Formula	Symmetry	System	Method	Remark	Result
monoclinic HfO2	-	N–In defect pair (N(O)–In(Hf)), charge +3, spin 1/2, on the O site with 3 Hf at a mean 2.08 Å, about C1 symmetry, nucleus: O with 1 N at 1.37 Å and 3 Hf at 2.24 to 2.38 Å, 1.37 Å from the atom with the most spin	HSE06	-	principal ¹⁷O hyperfine value (smallest in size) 6.74 MHz; principal ¹⁷O hyperfine value (middle in size) 9.17 MHz; principal ¹⁷O hyperfine value (largest in size) -55.8 MHz; core-polarization part of the isotropic ¹⁷O hyperfine coupling 15.1 MHz
rearranged OH-bearing amorphous SiO2 surface at an adsorbed HF coverage of 5.5 nm⁻²	-	reaction HF(g) → HF(surface, split or whole), 1.45 nm^2 surface supercell	r²SCAN+rVV10	not checked against measurements; a rebuilt layer, which a real surface needn't reach; one patch of a glass that a learned potential made	mean reaction energy (from 4.1 per nm² up to this coverage) -0.84 eV
clean Si(001)-(2×1) under +1.5% biaxial strain	-	reaction SiH2Cl2(g) → SiHCl2* + H* (dissociative adsorption) at the two atoms of one dimer (bare Si and bare Si), periodic surface cell, 2.44 nm²	r²SCAN+rVV10	this method missed its lab check on barriers	activation barrier (from the adsorbed state) 0.24 eV; overall barrier (largest rise from any state to a later one) 0.24 eV
TiB2	P6/mmm	Ta incorporated on the Ti sublattice (Ta(Ti))	r2SCAN	not checked against measurements; may not be converged with the cell's size	solution energy (against bulk Ta and bulk Ti) 0.82 eV
product complex of the gas-phase abstraction Sc(N(CH3)2)3 + NH2 → Sc(CH3NCH2)(N(CH3)2)2 + NH3	-	doublet state	PW6B95-D3(BJ)//ωB97X-D3(BJ)	not checked against measurements	enthalpy at 298 K relative to the separated reactants -199.9 kJ/mol
Ge	Fd-3m	Al on Ge's site at the perfect screw dislocation, Burgers vector 1/2⟨110⟩, line along ⟨110⟩, core structure: glide set, reconstructed with a double period, one defect per 16.1 Å of line	HSE06 on r²SCAN geometries	not checked against measurements; an electronic state is unsure	most stable charge state (at the core, Fermi level 48% of the way up the gap) -1 e; most stable charge state (in the bulk, Fermi level 48% of the way up the gap) -1 e
α-Al2O3	R-3c	Ca on Al's site next to a vacancy of Al, charge -3, spin 1/2, about C1 symmetry, nucleus: Al with 6 O at 1.82 to 1.97 Å, 3.86 Å from the atom with the most spin	HSE06	the isotropic part lacks core polarization	principal ²⁷Al hyperfine value (smallest in size) 11.2 MHz; principal ²⁷Al hyperfine value (middle in size) 11.3 MHz; principal ²⁷Al hyperfine value (largest in size) 22.8 MHz
adsorbate-free Mo(110)	-	band of the symmetric Mo-F stretch of F bonded to three Mo (one mode per cell) at the reacting site after the step WF6 → WF5* + F*, supercell cross-section 1.1 nm²	r²SCAN+rVV10	such values missed their lab check in r2SCAN+rVV10; the product may have lower forms	harmonic wavenumber 412 cm-1
amorphous In-Ga-Zn oxide (In:Ga:Zn = 2:3:1)	-	Ga atom (neighbours O at 1.80, 1.88 and 1.92 Å; H at 1.63 Å; nearest metal In at 2.97 Å; 1.63 Å from the defect) at interstitial H (charge -1; as H on metal; nearest metals Ga at 1.6 Å, In at 2.0 Å, Zn at 3.0 Å, Ga at 3.1 Å and In at 3.5 Å)	r2SCAN	not checked against measurements; a learned potential made the glass; usually not the lowest form at this charge; includes a lasting rearrangement of the glass; without the cell's charged background, about 0.2 eV higher per unit of positive charge; with the core hole its sign may differ	initial-state Ga 1s binding-energy shift (relative to its element's mean in the defect-free film) -0.25 eV; initial-state Ga 1s binding-energy shift (relative to the same atom without the defect) 0.26 eV
gas-phase dissociative electron attachment e⁻ + SbCl3(py) → SbCl2(py)⁻ (as loosely held pieces) + Cl	-	py: pyridine	r²SCAN-D4//ωB97X-D3(BJ)	not checked against measurements	thermochemical threshold energy at 0 K 1.76 eV
Ti	P63/mmc	substitutional Cr atom (Cr(Ti))	PBEsol on r²SCAN geometries	not checked against measurements	solution energy (against bulk Cr) 0.95 eV
hydrogen-terminated diamond (111) surface with one H on each surface C	-	band of the antisymmetric C-H stretch of CH3 bonded to N (the higher in wavenumber of 2 such; 3 modes per cell) at the reacting site after the step C-H* + Hf(NMe2)4 → C-Hf(NMe2)3* + HNMe2, supercell cross-section 0.9 nm²	r²SCAN+rVV10	not checked against measurements; the product may have lower forms	infrared intensity (per cell, field normal to the surface) 10 km/mol